We ran r2SCAN meta-GGA on P on N's site next to P on N's site in wurtzite GaN in P63mc (charge 0, Cs symmetry) and found that its average P–Ga bond length over 4 bonds to the defect P is 2.196 angstrom and its total magnetic moment (spin contribution) is 0 μB.